Simulation summary

Compound  Space group  System  Theory  Remark  Result
the reaction cyclo[C(CH2CH3)(SiCl)CHCHCHCH]* → cyclo[C(CH2CH3)(Si)CHCHCHCH]* + Cl* on Si-terminated CoSi2(111)  -  -  RPBE//rev-vdW-DF2  not checked against measurements  reaction energy for separately adsorbed reactants and products -0.51 eV
bare Cu(111) versus methylated amorphous SiO2 (a model of SiOCH), with 2.8 Si-CH3 and 1.4 OH per nm²  -  initial uptake of bis(ethylcyclopentadienyl)ruthenium after the inhibitor aniline (100 Pa; a layer with a one-molecule gap in each cell wherever it stays), precursor at 10 Pa  transition-state theory on rev-vdW-DF2//r2SCAN+rVV10 (no better than guessing on published processes)  this method missed its lab check on sticking probabilities; first steps on ideal surfaces, not a film's selectivity; one patch of a glass that a learned potential made; the limits are for a further step that takes 1 s or no time; the slab may have a lower form; this approach missed its lab check on selectivity; uptake on Cu(111) is rough; uptake on SiOCH is rough  lower bound on the uptake rate on Cu(111) relative to that on SiOCH at 150 °C, as log10 12.1; lower bound on the uptake rate on Cu(111) relative to that on SiOCH at 250 °C, as log10 11.2; lower bound on the uptake rate on Cu(111) relative to that on SiOCH at 350 °C, as log10 8.9; orders of magnitude by which uptake on Cu(111) is faster than on SiOCH at 150 °C, upper limit 17.2; orders of magnitude by which uptake on Cu(111) is faster than on SiOCH at 250 °C, upper limit 13.0; orders of magnitude by which uptake on Cu(111) is faster than on SiOCH at 350 °C, upper limit 10.4
gas-phase reaction ZrCl4(AsH3) → ZrCl4 + AsH3  -  -  ωB97M(2)//PBE0-D3(BJ)  not checked against measurements  BDE at 298 K 31.3 kJ mol⁻¹
(0001) surface of β-Si3N4 bearing 6.0 NH2 and 6.0 NH per square nanometer  -  band of the N-H stretch of weakly hydrogen-bonded NH bonded to two Si (mixed with the antisymmetric N-H stretch of NH2 bonded to Hf and Si; one mode per cell) at the reacting site after the step N-H* + Hf(NMe2)4 → N-Hf(NMe2)3* + HNMe2, 1.5 nm² cell  r2SCAN+rVV10  such values missed their lab check in r2SCAN+rVV10; the product may have lower forms; rough for a hydrogen-bonded group  Morse-corrected vibrational frequency 3358 1/cm
3rd TS for Si-N cleavage with OH⁻(aq) as the etching species and the Si(NH2)3-NHCH3 cluster standing in for SiCN  -  3 further explicit waters, etchant at 1 mol/L, associative path; at this point: Si-N breaks  B3LYP-D4/C-PCM  -  Si-N bond distance (bond to the leaving group) 3.047 Å; unsigned wavenumber of the imaginary mode 37 1/cm
gaseous Ta(OMe)5  -  name: pentamethoxotantalum  ωB97X-D3(BJ)  -  shortest distance from the central tantalum atom to a ligand oxygen atom 1.897 Å; largest Ta–O separation between centre and ligand 1.920 Å; minimum O-Ta-O angle 86 °; θ_max(O–Ta–O) 173 °
amorphous InGaZnO_x (In/Ga/Zn molar ratio 2/2/1)  -  O atom (bonded to 2 In, 1 Ga and 1 Zn; 2.89 Å from the defect) at interstitial H (charge -1; as H on metal; nearest metals Zn at 1.6 Å, In at 2.3 Å, In at 2.6 Å, Ga at 3.4 Å and In at 3.6 Å)  HSE06 on r2SCAN geometries  such values missed their lab check; a learned potential made the glass; usually not the lowest form at this charge; the sign means little, as η is near 1  electric quadrupole coupling constant C_Q of the O-17 nucleus 1.87 MHz
pentatungsten trisilicide (W5Si3)  I4/mcm, tetragonal  substitutional N (N_Si) in the off-centre configuration, the 4a Si site  LAK + defect scattering theory  not checked against measurements; spin-orbit coupling would change it  direction-averaged residual resistivity per atomic percent in the dilute limit 53.1 μΩ cm per at.%
gas-phase dissociation InMe2(hfac)⁺ → InMe2⁺ + hfac  -  hfac: hexafluoroacetylacetonato  ωB97M-V//ωB97X-D3(BJ)  not checked against measurements  E_diss at 0 K 1.40 eV
a-SiO2 (F coverage: 4.1 nm⁻²)  -  aniline adsorbed, 1.45 nm² cell, gas at 10 Pa  transition-state theory on ωB97M-V//r2SCAN+rVV10  not checked against measurements; one patch of a glass that a learned potential made; the slab has a lower form  log10 of the equilibrium fractional coverage of the molecular (non-dissociated) precursor state at 250 °C, ignoring its reactions -6.3
magnesium oxide (MgO)  -  Pt dopant on a Mg site, neutral, 2 unpaired electrons  HSE06 (partly with r2SCAN force constants) + T-matrix and Boltzmann transport  the same calculation in r2SCAN missed its lab check; leaves out scattering by the defect's spin or reorientation  defect concentration for a 10% reduction in lattice thermal conductivity at 300 K 1.7e+19 cm^-3; defect concentration for a 50% reduction in lattice thermal conductivity at 300 K 2.9e+20 cm^-3
free-standing (112) slab of tetragonal (P42/nmc) Hf0.5Zr0.5O2 with 8 cation layers  -  indexed on a 3.6 × 3.6 × 5.2 Å cell, Hf and Zr in alternate planes, with 1 × (3 O replaced by 2 N) on each face per 37 Å² cell  one-shot HSE06 on r2SCAN+rVV10 orbitals and geometries  not checked against measurements; it may have no barrier to the lower form; only metastable; the k-mesh can miss a band edge  surface ionization potential on the side where the vacuum level lies higher 6.06 eV; ionisation energy on the lower-vacuum-level side 5.98 eV; E_vac − E_CBM at the surface with the higher vacuum level 1.41 eV; E_EA on the low-vacuum-level side of the slab 1.33 eV; computed bandgap (counting any surface states) 4.65 eV